Simulation summary

BaB6(311) surface (No. 221), slab thickness = 6.4 Å | HSE12s | calculated band gap 0.00 eV
Zr2Ta3Fe (No. 166) | GGA-PBEsol | volume 18.1 Å³/atom